1. Pb7S4Se3 (space group Cm, monoclinic), neutral point defect V_Se (site 2 of 3), periodic cell with 42 atoms: r2SCAN computed max. energy gap near EF 0.407 eV, computed ε(lowest unoccupied) − ε(highest occupied) 0.407 eV